DFT results

| crystal | case | functional | remark | log₁₀ k (T = 200 °C, k in s⁻¹) | log₁₀ k (T = 300 °C, k in s⁻¹) | log₁₀ k (T = 400 °C, k in s⁻¹) |
|---|---|---|---|---|---|---|
| inward diffusion of H at the stepped Rh(211) surface | 1.4 H atoms/nm², from its most stable site up to 2.15 Å deep to that 2.15 to 4.3 Å deep, no tunneling | RPBE + harmonic transition-state theory on rescaled rev-vdW-DF2 geometries and vibrations | the same calculation in rev-vdW-DF2 missed its lab check | 6.8 | 7.9 | 8.6 |